amorphous InGaZnO4 cooled from the melt at 270 K/ps, O atom (bonded to 4 In; 3.27 Å from the defect) at an O vacancy (charge 0; the missing O was bonded to 2 In and 2 Zn; nearest metals In at 1.4 Å, Zn at 2.0 Å, Zn at 2.0 Å, Zn at 3.3 Å and Ga at 3.3 Å) | LAK on r2SCAN geometries (remark: such values missed their lab check; a learned potential made the glass; the structure isn't a minimum in HSE06; includes a lasting rearrangement of the glass) | oxygen-17 quadrupolar coupling C_Q 1.42 MHz